{"formula": "V_O near the m-ZrO2(001)/a-SiO2 interface", "case": "site in the amorphous SiO2 film, 4.6 Å off interface 2, CN = 2 (Si)", "xc": "HSE06", "remark": "one site in one model; a metastable level; this method missed its lab check", "height of the +1/0 charge-state transition level above the valence band maximum of monoclinic ZrO2 [eV]": 1.36, "ε(+1/0) below the conduction band minimum of monoclinic ZrO2 [eV]": 3.85, "+1/0 CTL referenced to the VBM of amorphous SiO2 [eV]": 1.97, "energy from the +1/0 transition level up to the amorphous SiO2 CBM [eV]": 5.50}